Simulation summary

r2SCAN ΔSCF predicts that an Ag_{Ga} center in CuAu-I ordered GaInAs2 (In and Ga in alternate (001) planes (the real alloy is mostly random), charge 0, atom: As with 1 Ga at 2.42 Å, 1 Ag at 2.56 Å and 2 In at 2.61 Å, 2.6 Å from the defect) (remark: such values missed their lab check; the ground state's spin is unsure; one k-point can split like atoms by about 0.3 eV; less sure, as charge may have moved towards the hole) has a change in arsenic 3d binding energy from its perfect-crystal value of -0.46 eV and a core-hole screening component of the arsenic 3d XPS chemical shift vs. the defect-free crystal of -0.21 eV.
PBEsol ΔSCF on HSE06 geometries gives an As atom (bonded to 2 Ga at 2.48 to 2.54 Å and 1 As at 2.48 Å; 0.0 Å from the defect's centre; 1.2 Å into the GaAs from the interface) at an As dangling bond (backed by two Ga and one As) (charge -1; 1.2 Å into the GaAs from the interface) in a stack of Al2O3 on As-terminated GaAs(001) (remark: atoms' shifts narrowly missed their lab check; one small model of the interface) an As 3d XPS peak shift towards higher binding energy from the mean peak position inside defect-free GaAs of -0.09 eV, an initial-state part of ΔE_B(As 3d) w.r.t. the mean E_B of interior sites in GaAs with the defect absent of -0.11 eV and a final-state contribution to the As 3d binding-energy shift relative to the mean line inside defect-free GaAs of 0.02 eV.
r2SCAN ΔSCF on HSE06 geometries predicts that an As atom (bonded to 1 Si at 2.42 Å, 1 Ga at 2.49 Å and 1 In at 2.67 Å; bonded to the added Si; 0.6 Å into the In0.5Ga0.5As from the interface) at a Ga dangling bond (backed by three As) with Si in place of the Ga (charge +1; spin moment 1 μB; 1.0 Å into the In0.5Ga0.5As from the interface) in a stack of (110) In0.5Ga0.5As capped with Al2O3 (remark: atoms' shifts narrowly missed their lab check; one small model of the interface; the alloy is an ordered stand-in; the mean of any spin-split line) has an As 3d XPS peak shift towards higher binding energy from the mean peak position inside defect-free In0.5Ga0.5As of 0.35 eV.
r2SCAN ΔSCF predicts that a W_{Ga} center in zinc-blende GaAs (space group F-43m, cubic) (charge -1, atom: As with 1 W at 2.43 Å and 3 Ga at 2.46 Å, 2.4 Å from the defect) (remark: such values missed their lab check; one k-point can split like atoms by about 0.3 eV) has a change in arsenic 3d binding energy from its perfect-crystal value of -0.55 eV, an initial-state contribution to the As 3d core-level shift relative to the perfect crystal of -0.51 eV and a core-hole screening component of the arsenic 3d XPS chemical shift vs. the defect-free crystal of -0.04 eV.
PBEsol ΔSCF on r2SCAN geometries predicts that the O_{As}–H_{i} center in zinc-blende AlAs (charge +2, atom: As with 4 Al at 2.40 to 2.53 Å, 2.9 Å from the defect) (remark: such values missed their lab check; one k-point can split like atoms by about 0.3 eV) has a change in arsenic 3d binding energy from its perfect-crystal value of 0.80 eV.
r2SCAN ΔSCF predicts that the Si_{As}–H_{i} center in cubic BAs (charge 0, atom: As with 4 B at 2.04 to 2.07 Å, 2.9 Å from the defect) (remark: such values missed their lab check; one k-point can split like atoms by about 0.3 eV) has a change in arsenic 3d binding energy from its perfect-crystal value of 0.14 eV, an initial-state contribution to the As 3d core-level shift relative to the perfect crystal of 0.12 eV and a core-hole screening component of the arsenic 3d XPS chemical shift vs. the defect-free crystal of 0.02 eV.